Within r²SCAN, alpha-Bi2O3 is found to have an electronic contribution to the dielectric constant of 5.92, a min ω_opt(Γ) of 38 1/cm and a highest phonon frequency at Γ with the non-analytical term correction of 568 1/cm.